DFT results

| Crystal | Symmetry | Case | Method | Remark | E_form [eV atom⁻¹] |
|---|---|---|---|---|---|
| tetragonal Ca1 Pt3 Si1 | I4mm | - | SevenNet-l3i5 (machine-learned potential) | - | -0.93 |
| HfZrVS6 | R3 | sheet, 1 layer | rMS-RPBEl | doubtful: it includes the strain energy of another functional's geometry | -1.24 |
| orthorhombic Se5 Ta2 | Pmmn | - | r²SCAN+D3(BJ) | - | -0.54 |
| Mg6MnGa2 | P-62m | - | PBEsol | not the ground state | 0.02 |